First-principles data

HSE06 run on Cl on O's site in amorphous In-Ga oxide (In:Ga = 2:1) (remark: a learned potential made the glass; not checked against measurements; a lower hop is often missed; one hop doesn't show how mobile it is) finished: site-to-site standard deviation of the lowest single-hop migration barrier of Cl in charge state +1 = 0.60 eV